[r²SCAN+rVV10] clean copper (111) surface, reaction CoCp(CO)2 → Co(C5H5)(CO)* + CO* (CoCp(CO)2 = dicarbonyl(cyclopentadienyl)cobalt), 0.88 nm² surface unit cell (remark: a structure isn't fully relaxed): transition-state Bader charge of the reacting Cu atom = 0.15 e, transition-state Bader charge of the reacting Co atom = 0.56 e, transition-state Bader charge of the reacting C atom = 0.79 e
[transition-state theory on optB88-vdW//r²SCAN+rVV10] a-SiO2 with a surface OH coverage of 4.1 per nm², reaction O-[C3H9Si]* + CoCp(CO)2 → O-Co(CO)2* + [C3H9Si]C5H5 (CoCp(CO)2 = dicarbonyl(cyclopentadienyl)cobalt) at a full inhibitor layer of (dimethylamino)trimethylsilane (bound by SiMe3(NMe2) + H* → SiC3H9* + C2H7N; 2.8 per nm²), less one molecule per cell,, A = 1.45 nm², P = 10 Pa (remark: not checked against measurements; from a constrained structure, not a true saddle; one patch of a glass that a learned potential made; the slab has a lower form; with estimated vibrations): log k (base 10, k in s⁻¹) for the surface reaction from the adsorbed state at 250 °C = -26.8
[rev-vdW-DF2//r²SCAN+rVV10] bare W(110), tris(tert-butoxy)(hydroxy)silane adsorbed on a full inhibitor layer of (dimethylamino)trimethylsilane (bound by SiMe3(NMe2) → SiC5H14N* + ½ H2; 2.0 per nm²), less one molecule per cell,, 1.48 nm² cell (remark: not checked against measurements): adsorption energy of the intact molecule, negative when bound = -1.26 eV
[r²SCAN+rVV10] aminated monoclinic HfO2(001), with 3.8 bridging NH2 and 3.8 bridging OH per nm², reaction N-H* + HfCl4 → N-HfCl3* + HCl at a full inhibitor layer of butanethiol (bound by BuSH + NH2* → C4H9S* + NH3; 3.8 per nm²), less one molecule per cell,, 1.06 nm² cell (remark: an unconfirmed saddle; the slab has a lower form): reacting H-Cl distance at the transition state = 1.31 Å, reacting Hf-N distance at the transition state = 2.11 Å, reacting N-H distance at the transition state = 2.02 Å, reacting Hf-Cl distance at the transition state = 3.79 Å